Computed values

## Sr4AuZn3 [Pmm2]
r²SCAN results
theoretical density: 5.00 g cm⁻³
energy relative to the most stable decomposition products: 5 meV per atom
atomization energy per atom: 2.24 eV per atom
DOS at the Fermi level: 0.75 per eV per atom

## GdIn3 intermetallic [Pm-3m]
r²SCAN results
theoretical density: 8.38 g cm⁻³
energy relative to the most stable decomposition products: -108 meV per atom
atomization energy per atom: 3.33 eV per atom

## YMg3Rh [P21/m]
r²SCAN results
theoretical density: 4.03 g cm⁻³
energy relative to the most stable decomposition products: 20 meV per atom
atomization energy per atom: 3.32 eV per atom
DOS at the Fermi level: 0.43 per eV per atom

## terbium rhodium bromide Tb7RhBr12 [R-3]
HSE06 results
theoretical density: 5.42 g cm⁻³
energy relative to the most stable decomposition products: 2 meV per atom

## Mn7InN2 [P4/mmm]
r²SCAN results
theoretical density: 6.72 g cm⁻³
energy relative to the most stable decomposition products: 1 meV per atom
atomization energy per atom: 3.78 eV per atom
DOS at the Fermi level: 0.53 per eV per atom

## lanthanum platinum bromide LaPtBr [P-3m1]
r²SCAN results
theoretical density: 7.50 g cm⁻³
energy relative to the most stable decomposition products: 0 meV per atom
atomization energy per atom: 5.34 eV per atom

## dicalcium manganate (Ca2MnO4) [I4/mmm]
r²SCAN results
theoretical density: 4.11 g cm⁻³
energy relative to the most stable decomposition products: 5 meV per atom
experimental value: density 4.067 g/cm³ (K2NiF4 type, powder, 298 K, from measured lattice constants, X-ray density)

## AlSiTe3 [P-31m]
optB88-vdW results
theoretical density: 4.89 g cm⁻³
energy relative to the most stable decomposition products: -17 meV per atom

## In2TeS4 [I4/m]
r2SCAN+rVV10 results
theoretical density: 4.51 g cm⁻³
energy relative to the most stable decomposition products: 48 meV per atom
atomization energy per atom: 3.38 eV per atom

## Rh4Zn3Sn intermetallic [P4/mmm]
r²SCAN results
theoretical density: 10.71 g cm⁻³
energy relative to the most stable decomposition products: -3 meV per atom
atomization energy per atom: 4.21 eV per atom
DOS at the Fermi level: 0.30 per eV per atom

## YPdZn intermetallic [P-62m]
r²SCAN results
theoretical density: 7.40 g cm⁻³
energy relative to the most stable decomposition products: 13 meV per atom
atomization energy per atom: 3.99 eV per atom
DOS at the Fermi level: 0.73 per eV per atom

## YAuGa [Pnma]
r²SCAN results
theoretical density: 9.58 g cm⁻³
energy relative to the most stable decomposition products: 11 meV per atom
atomization energy per atom: 4.37 eV per atom
DOS at the Fermi level: 0.39 per eV per atom